delta′-O₃SiSr, element: Si by r2SCAN-L → mean ²⁹Si shielding derivative d⟨σ⟩/(dV/V) 0.11 ppm per %, maximum span Ω of the ²⁹Si magnetic shielding tensor 120 ppm